compound & space group & theory & result \\
\hline
orthorhombic Rb$_{2}$PtSe$_{2}$ & Immm, orthorhombic & r²SCAN+rVV10 & mean Bader atomic volume of rubidium 27.2 Å³; mean Bader atomic volume of platinum 25.7 Å³; mean Bader atomic volume of selenium 31.8 Å³ \\
orthorhombic Y$_{3}$Ir$_{2}$Cu$_{2}$Si$_{4}$ & Immm, orthorhombic & r2SCAN meta-GGA & mean Bader atomic volume of yttrium 15.2 Å³; mean Bader atomic volume of iridium 21.4 Å³; mean Bader atomic volume of copper 18.6 Å³; mean Bader atomic volume of silicon 17.0 Å³ \\
ZnTiO3 & P-1 & r2SCAN meta-GGA & mean Bader atomic volume of zinc 10.5 Å³; mean Bader atomic volume of titanium 7.8 Å³; mean Bader atomic volume of oxygen 16.7 Å³ \\
Ca5Sn2As6 & Pbam & r²SCAN+rVV10 & mean Bader atomic volume of calcium 14.5 Å³; mean Bader atomic volume of tin 23.3 Å³; mean Bader atomic volume of arsenic 35.4 Å³ \\
triclinic C$_{14}$H$_{12}$O$_{5}$ & P$\bar{1}$, triclinic & r²SCAN+rVV10 & mean Bader atomic volume of carbon 8.7 Å³; mean Bader atomic volume of hydrogen 6.4 Å³; mean Bader atomic volume of oxygen 16.0 Å³ \\
NaCaAlF6·H2O & C2/c & r2SCAN meta-GGA & mean Bader atomic volume of sodium 8.3 Å³; mean Bader atomic volume of calcium 11.2 Å³; mean Bader atomic volume of aluminum 3.0 Å³; mean Bader atomic volume of oxygen 14.7 Å³; mean Bader atomic volume of hydrogen 1.6 Å³; mean Bader atomic volume of fluorine 13.6 Å³ \\
monoclinic Sr$_{2}$Mg$_{2}$Sb$_{3}$ & C2/m, monoclinic & r²SCAN+rVV10 & mean Bader atomic volume of strontium 21.0 Å³; mean Bader atomic volume of magnesium 7.8 Å³; mean Bader atomic volume of antimony 53.4 Å³ \\
monoclinic Y$_{2}$Pt & C2/m, monoclinic & r2SCAN meta-GGA & mean Bader atomic volume of yttrium 22.1 Å³; mean Bader atomic volume of platinum 34.7 Å³ \\